Hf₃Pt (Pm-3n, cubic) | PET-OMat-S (machine-learned potential) (remark: without LO-TO splitting) | top zone-centre optical mode 206 1/cm
Co2AuAl4 (Imm2) | OFR2 | near-Fermi-level density of states (DOS, window half-width ≈ 0.2 eV) 0.491 states/eV per atom
Li₂CaAsP (Fmm2, orthorhombic), I4mm ordering | WC | near-Fermi-level density of states (DOS, window half-width ≈ 0.4 eV) 0.179 states/eV per atom
Sr₃PbO₄ (Pm-3m, cubic) | GGA-PBEsol | theoretical Eg (direct) 1.490 eV
LaY₄ (I4/m, tetragonal) | r²SCAN | cell volume per atom 34 Å3/atom
FeAu9Cu2 (P4/mmm) | SOGGA (remark: doubtful: it includes the strain energy of another functional's geometry) | enthalpy of formation 0.0 eV per atom
tetragonal CHN (I4mm, tetragonal), pressure: 1 GPa | r2SCAN+D3(BJ) | theoretical Eg (direct) 6.913 eV
NbSn2S6 (R-3) | MS1 (remark: doubtful: it includes the strain energy of another functional's geometry) | enthalpy of formation -0.5 eV per atom